Calculated properties

amorphous InGaZnO4 of low density (4.75 g/cm³), Zn atom (bonded to 4 O at 1.95 to 2.07 Å), defect-free, quenched sample 3 | r²SCAN with semicore states (remark: such values missed their lab check; a learned potential made the glass) | electric quadrupole interaction constant C_Q(⁶⁷Zn) 19.3 MHz